## YWN3 [C2/c], (001) surface, 5.8 Å film
TM results
ionization energy: 5.25 eV

## MgSn<sub>4</sub>ZnO<sub>6</sub>, neutral magnesium antisite on the tin site (Mg<sub>Sn</sub>) (site 3 of 4) in a sheet, 36-atom supercell
DFT (LDA) results
remark: doubtful
ionization energy: 4.97 eV

## HfTi2SiO8 [Cmm2], (100) surface, 9.6 Å film
DFT (LDA) results
ionization energy: 7.59 eV

## CdSnAsSb(010) surface [Cc], thickness t = 17.9 Å
r2SCAN+D3(BJ)-ATM results
ionization energy: 4.94 eV

## SnGe4Te5 [Cm], (010) surface, 6.3 Å film
DFT-PBEsol results
ionization energy: 4.68 eV

## BiSO(100) surface [I4/mmm], thickness t = 7.8 Å
DFT-HSE06 results
ionization energy: 5.01 eV

## PbAt<sub>2</sub> [R-3m], atomically thin sheet, 2L
DFT (LDA) results
ionization energy: 6.01 eV

## BaSiF6 [Fm-3m], (001) surface, 12.8 Å film
HISS+SOC results
ionization energy: 10.76 eV